First-principles data

| Formula | Space group | System | experimental value | Method | Result |
|---|---|---|---|---|---|
| InGa4Sb5 | Cmc21 | - | - | HSE06 | formation energy per atom -0.23 eV per atom |
| SrCaSiO4 | #14 | (101) surface plane | - | r2SCAN+rVV10 | E_surf 1.11 J/m^2 |
| Co2NiGa3 | #164 | - | - | r²SCAN | mean atomic volume 11.8 Å³/atom |
| TiTa3S6 | #63 | - | - | r2SCAN+rVV10 | mean atomic volume 17.8 Å³/atom |
| spinel MgGa2O4 | #227 | - | density = 5.298 g/cm³ (spinel, X-ray density) | r²SCAN | crystallographic density D_x 5.22 g cm⁻³; signed distance to the hull of all other phases (positive above) 20 meV/atom; cohesive energy per atom 5.05 eV per atom |
| Sb(BF4)F4 | Cmcm | (111) surface | - | r2SCAN+rVV10 | E_surf 0.11 J/m^2 |
| Ta2AlSi2 | #127 | - | - | r²SCAN | crystallographic density D_x 9.89 g cm⁻³; cohesive energy per atom 6.14 eV per atom; electronic DOS g(E_F) 0.42 per eV per atom |
| TiGe3Si8N16 | #6 | - | - | HSE06 | total magnetic moment per atom 0.00 μB/atom |
| K2Ti4O9 | #165 | - | - | r2SCAN+rVV10 | total magnetic moment per atom 0.00 μB/atom |
| Na8Sn4O11 | P1 | - | - | r²SCAN | mean atomic volume 12.6 Å³/atom |
| ZnPdO3 | #148 | - | - | r²SCAN | theoretical bandgap 1.52 eV |
| MgCu | P63/mmc | face: (0 0 1) | - | r²SCAN | average surface energy of the equilibrium crystal shape 1.21 J/m^2; fractional area of the dominant set of symmetry-equivalent faces on the Wulff polyhedron 24 %; flatness of the equilibrium crystal habit 1.01; elongation of the equilibrium morphology 1; sphericity of the equilibrium crystal shape 0.98; E_form (5 nm NP) 0.059 eV per atom |
| Mg2ZnO3 | #71 | (130) surface plane | - | the study of adsorption in HSE06 (starting from r2SCAN's structures) | HSE06 adsorption energy of H 1.37 eV |
| Pt3Rh6Se16 | #10 | - | - | r2SCAN+rVV10 | crystallographic density D_x 8.19 g cm⁻³; signed distance to the hull of all other phases (positive above) 49 meV/atom; cohesive energy per atom 4.31 eV per atom; electronic DOS g(E_F) 0.39 per eV per atom |
| InSCl | #216 | - | - | r2SCAN+rVV10 | theoretical bandgap 2.35 eV |
| KRaZrSbO6 | #129 | - | - | r²SCAN | formation energy per atom -2.67 eV per atom |